First-principles data

## EuGe in Cmcm, no. 63
r²SCAN+rVV10 results
largest site-resolved magnetic moment: 6.82 Bohr magnetons
spontaneous magnetization: 1.63 T
Fermi-level spin polarization magnitude: 83 %
lowest energy among non-FM spin configurations, referenced to FM: 21 meV per magnetic atom

## LiYS$_2$ in Pnma, no. 62
r2SCAN results
atomic volume: 20.5 Å^3/atom